Simulation summary

orthorhombic Sc$_4$Se$_3$SCl$_4$ (space group Fmm2, orthorhombic) (-1% biaxial strain parallel to (001)) was studied in r2SCAN+D3(BJ), where its first-shell S bond distance (max.) equals 2.583 Å and its strain component in the direction normal to (001) equals 0.608 %.
Within DFT-LDA, hexagonal InCu (space group P6$_3$/mmc, hexagonal) is found to have an atomic volume of 17.5 A^3/atom.
cubic W$_2$MoTa (space group Fm-3m, cubic) was studied in DFT-LDA, where its density of states within about 0.2 eV of the Fermi energy equals 0.410 states/eV per atom.
Within r2SCAN+SOC, Cs2HgF5 (space group P4/mmm) is found to have a density of states within about 0.2 eV of the Fermi energy of 0.767 states/eV per atom.
orthorhombic AgScSrTe$_3$ (space group Cmcm, orthorhombic) was studied in r2SCAN+D3(BJ), where its directional harmonic mean hole mass ⟨1/m$_h$*⟩⁻¹ equals 0.310 mₑ.
Within rSCAN, hcp Ru (space group P63/mmc) is found to have a density of states within about 0.2 eV of the Fermi energy of 0.756 states/eV per atom and a mean carrier speed at the Fermi energy of 7.106 10⁵ m/s.
orthorhombic ordered Cd$_{0.25}$Hg$_{0.75}$S$_{0.25}$Se$_{0.25}$Te$_{0.5}$ (space group Amm2, orthorhombic) was studied in PET-OMAD-S (machine-learned potential), where its compression modulus equals 46 GPa.
triclinic GaTeH (space group P-1, triclinic) was studied in DFT-LDA, where its atomic volume equals 22.7 A^3/atom.
Experimentally, CoSb3 (Im-3) has a band gap of 0.2 eV (skutterudite, approximate value). skutterudite CoSb$_3$ was studied in TASK, where its theoretical lowest direct band-gap energy E$_{dir}$ equals 0.544 eV.
Within AM05, rhombohedral La$_2$Ge$_2$Te (space group R-3m, rhombohedral) is found to have a theoretical band gap of 0.00 eV.
rhombohedral SnMgS$_2$ (space group R-3m, rhombohedral) (P = 2 GPa) was studied in SevenNet-0 (machine-learned potential) (remark: without LO-TO splitting), where its ω$_{max}$(Γ) equals 318 cm⁻¹.
Within evGW@r2SCAN, rhombohedral YRb$_2$CsI$_6$ (space group R3, rhombohedral) is found to have a theoretical band gap of 6.71 eV.
cubic IrV$_6$Ge (space group Pm-3, cubic) was studied in DFT (PBEsol) (remark: doubtful), where its room-temperature resistivity equals 101.2 μΩ cm.
Within r2SCAN+D3(BJ), monoclinic Nb$_2$S$_5$ (space group P2$_1$/m, monoclinic) is found to have a ΔH$_f$ of -0.94 eV per atom.
Within GFN1-xTB (tight binding), orthorhombic ordered Al$_{0.5}$Ga$_{0.5}$P$_{0.75}$As$_{0.25}$ (space group Fmm2, orthorhombic) is found to have a highest Gamma-point phonon wavenumber of the calculated cell of 389.5 cm⁻¹.
HfV3P2 (space group I4mm) (+1.5% biaxial strain in the (110) plane) was studied in DFT (r2SCAN), where its atomic volume equals 14.3 A^3/atom.
Within DFT (PBEsol), orthorhombic RuTi$_5$ (space group Cmmm, orthorhombic) is found to have a ΔH$_f$ of -0.25 eV per atom.
Within DFT-LDA, monoclinic CuAg$_3$La$_2$ (space group Cm, monoclinic) (remark: doubtful: it includes the strain energy of another functional's geometry) is found to have a ΔH$_f$ of -0.24 eV per atom.
Na2LiSe3 (space group Cm) was studied in r2SCAN+D3(BJ)-ATM (remark: doubtful: it includes the strain energy of another functional's geometry), where its ΔH$_f$ equals -0.96 eV per atom.
rhombohedral CdSiF$_6$ (space group R-3, rhombohedral) was studied in PET-MAD-S 1.6+D3(BJ) (machine-learned potential), where its elastic stiffness constant C$_{44}$ equals 39.71 GPa, its Hill-averaged Poisson ratio equals 0.223, its polycrystalline longitudinal elastic wave velocity v$_l$ equals 3.826 km/s, its speed of sound (shear waves, polycrystal) equals 2.284 km/s and its elastic Debye temperature θ$_D$ equals 329.0 K.
monoclinic Y$_2$Se$_3$ (space group C2/c, monoclinic) was studied in evGW0@r2SCAN, where its theoretical band gap equals 2.48 eV.
Within hybrid DFT (HSE06), Sc2MnAuC (space group P4/mmm) (remark: not the ground state) is found to have a ΔH$_f$ of -0.61 eV per atom.
LiGaS2 (space group I-42d) was studied in hybrid DFT (HSE06), where its ΔH$_f$ equals -1.14 eV per atom.
Within r2SCAN+D3(BJ), hexagonal ZnBaOSe (space group P6$_3$mc, hexagonal) is found to have a min. optical phonon freq. at Γ (imag. as negative) of 48.41 cm⁻¹, a mean clamped-ion dielectric constant of 4.971, an isotropically averaged refractive index n(λ → ∞) of 2.230 and a birefringence Δn (n$_e$ − n$_o$) of -0.252.